At the PBEsol+DMFT level, the (001) surface of WRu2 [I41/amd] (5.9 Å film) shows a maximum PM-phase persistent d-shell moment of 0.172 μB, a max. instantaneous d moment of 1.569 μB and a mass enhancement factor of 1.156.
According to PBEsol+DMFT, P on the Se site in Fe3MnSe4 [P-42m] (1-in-16 replacement) has a maximum PM-phase persistent d-shell moment of 1.856 μB and a max. instantaneous d moment of 2.530 μB.
According to PBEsol+DMFT, Cr substituting for Fe in Mn3FeP2 [Pm] (1 in 4) has a maximum PM-phase persistent d-shell moment of 3.056 μB and a max. instantaneous d moment of 3.324 μB.
At the PBEsol+DMFT level, MnHf [Fd-3m] shows a maximum PM-phase persistent d-shell moment of 0.697 μB and a max. instantaneous d moment of 2.168 μB.